sodium yttrium bismuth oxide (Na$_{2}$YBiO$_{4}$) in #10, at 7.5 GPa | evGW0@PBEsol | calculated VBM–CBM gap 3.57 eV
ordered ReAs$_{1.5}$P$_{2.5}$ in #1 | GAM (remark: doubtful: the gap is so narrow that the bands may be crossed or inverted) | calculated VBM–CBM gap 0.09 eV
SiGe5P8 in Cc | DFT-PBEsol (remark: doubtful) | average high-frequency dielectric constant 19.05 | static refractive index n(0) averaged over directions 4.365
ScPt$_{2}$Zn$_{2}$Ga$_{2}$ intermetallic in #166 | TM (remark: doubtful: it includes the strain energy of another functional's geometry) | formation energy per atom -0.68 eV atom⁻¹